Simulation summary

Crystal; Space group; System; Theory; Electron affinity (EA) [eV]
AuAsTe; Pca21; sheet, 2 layers; optB88-vdW; 4.27
indium bismuth sulfide (InBiS2); C2/m; (010) facet, 9.3 Å film; HSE06; 4.62
Al2BP3; -; (100) film, about 7 Å thick (on the ordered crystal's own axes), with Sb for the outermost P; TASK; 4.46
K2HSBr (010) surface; P21/m; 12.0 Å film; mBEEF; 1.53